Calculated properties

Q: What does DD-r²SCAN give for a substitutional Ca impurity at the Ga site (Ca_Ga) in wurtzite gallium mononitride [P6₃mc] (μ_tot(q = 0) = 1 μB, μ_tot(q = -1) = 0 μB) (remark: such values missed their lab check)?
A: The ħω_eff, charge state q = 0, along the 0/-1 configuration coordinate is 32 meV, the lattice relaxation energy in charge state -1, starting from the relaxed structure of charge state 0 is 0.67 eV, the Huang-Rhys parameter for charge state -1, from the relaxed geometry of charge state 0 is 17, the ħω_eff, charge state q = -1, along the 0/-1 configuration coordinate is 35 meV and the emission bandwidth at 0 K for electron capture by a center of charge 0 is 0.42 eV.

Q: What does r²SCAN+rVV10 give for charge-compensated La-doped tetragonal ZrO₂ (P42/nmc) with La on 6.25% of cation sites and vacancies on 1.56% of O sites (polar-phase (111) in-plane lattice, ε∥ = +3%, this phase in its lowest-energy epitaxial orientation, single quasirandom Zr₃₀La₂O₆₃ supercell) (remark: the tetragonal cell is distorted, and is tetragonal only on average)?
A: The cell volume per cation is 35.39 Å³ and the mean in-plane stress (tensile positive) is 4.5 GPa.